| Formula | Space group | Case | Method | Remark | Result | experiment |
|---|---|---|---|---|---|---|
| monoclinic VTe<sub>2</sub> | - | isolated sheet, 2 layers | HSE06+D3(BJ) | - | density of states within about 0.2 eV of the Fermi level 0.267 states/eV per atom; spin polarisation near the Fermi level 11.76 %; largest spin moment on one atom 2.078 μB | - |
| TaNiTe2 | Pmna | neutral Ta interstitial, 32-atom cell | rVV10 | - | density of states within about 0.4 eV of the Fermi level 0.510 states/eV per atom | - |
| MnBaCO<sub>3</sub>F<sub>2</sub> | P6<sub>3</sub>/m | K on the Ba site, 1 in 6 | r²SCAN | - | computed widest gap near the Fermi level 3.203 eV; computed gap between filled and empty levels 0.000 eV | - |
| ZnRhHfSc | F-43m | Fe on the Rh site, 1 in 8 | r²SCAN | - | density of states within about 0.4 eV of the Fermi level 0.585 states/eV per atom | - |
| Al<sub>2</sub>Ga<sub>5</sub>In<sub>3</sub>As<sub>2</sub>Sb<sub>8</sub> | Pm | - | GGA-PBEsol | - | energy of formation -0.12 eV per atom | - |
| Al<sub>5</sub>Ga<sub>2</sub>N<sub>7</sub> (001) surface | C2/m | 12.8 Å film | r²SCAN | - | electron affinity 3.13 eV | - |
| Cr<sub>3</sub>C<sub>2</sub> | Cmcm | Si on the C site (6-fold site), 1 in 12 | HSE | - | substitution energy 3.80 eV | - |
| Ta2NbWS8 | P3m1 | neutral Nb vacancy, 48-atom cell, from the pure elements | r²SCAN+SOC | doubtful: it includes the strain energy of another functional's geometry | defect formation energy 5.96 eV | - |
| HfZrTiSiO8 | I-4 | - | GGA-PBEsol | - | hole mass (harmonic mean over directions) 2.306 m_e; shear modulus (Hill average) 42.96 GPa; Young's modulus (Hill average) 121.4 GPa; elastic constant C11 388.4 GPa; elastic constant C12 223.4 GPa; elastic constant C13 138.7 GPa | - |
| Zn<sub>5</sub>CdS<sub>3</sub>Se<sub>3</sub> | R3 | neutral vacancy on the S sublattice (site 2 of 3), 24-atom cell | HSE | - | mean outward shift of the defect site's first shell of neighbours -0.001 Å; largest shift of a host atom 0.754 Å | - |
| Ga<sub>3</sub>BP<sub>4</sub> | Pmm2 | - | r²SCAN | - | volume 17.8 Å³ per atom | - |
| VAgK<sub>2</sub>Cl<sub>6</sub> | P-3m1 | - | HSE | - | largest spin moment on one atom 1.902 μB | - |
| Sn<sub>2</sub>Ge<sub>3</sub>Si<sub>7</sub> | Pm | - | DD-RSH-CAM | - | computed widest gap near the Fermi level 0.821 eV; computed gap between filled and empty levels 0.821 eV | - |
| AlCuCo<sub>3</sub> | P2/m | - | GGA-PBEsol | - | density of states within about 0.4 eV of the Fermi level 1.093 states/eV per atom; spin polarisation near the Fermi level -49.58 %; largest spin moment on one atom 1.588 μB; energy of mixing from Cu4Al and Co4Al in the R-3m structure 56.06 meV/atom | - |
| CdTe | - | Ta on the Cd site, 1 in 16 | DD-RSH-CAM | doubtful | computed widest gap near the Fermi level 0.837 eV | undoped CdTe (F-43m): band gap = 1.49 eV (300 K) |
| FeSr<sub>2</sub>O<sub>3</sub> (010) surface | Immm | 7.6 Å film | r²SCAN+rVV10 | - | electron affinity 1.74 eV | - |
| ordered SiS<sub>0.5</sub>Se<sub>1.5</sub> | Cm | Sb on the Si site, 12.5% Sb | B3PW91 | doubtful: the k-mesh, or the interpolation on it, may be too coarse | net spin moment of the cell 0.000 μB; largest spin moment on one atom 0.000 μB | - |
| CuTeSe | P2<sub>1</sub>3 | - | optPBE-vdW | - | volume 22.7 Å³ per atom | - |
| Y<sub>5</sub>SiSe<sub>4</sub> (100) surface | I4/m | 13.6 Å film | MS1 | doubtful | density of states within about 0.2 eV of the Fermi level 0.470 states/eV per atom | - |
| Cs3NaTe4 | Immm | (100) surface, 8.6 Å film | SCAN+rVV10 | - | work function 3.03 eV | - |
| Si<sub>4</sub>C | C2/m | - | GFN1-xTB (tight binding) | - | density of states within about 0.4 eV of the Fermi level 0.165 states/eV per atom | - |
| Ruddlesden-Popper Ba2SnO4 | I4/mmm | Pd substituting for Sn, 1 in 5 | HSE | doubtful: two programs disagree under PBEsol | substitution energy 4.22 eV | - |
| CuY<sub>3</sub>O<sub>6</sub> | P-1 | - | HISS | - | computed band gap 2.95 eV | - |
| KCs<sub>3</sub>H<sub>4</sub>S<sub>2</sub>Se<sub>2</sub> | P1 | - | MS-B86bl | - | energy of formation -0.75 eV per atom | - |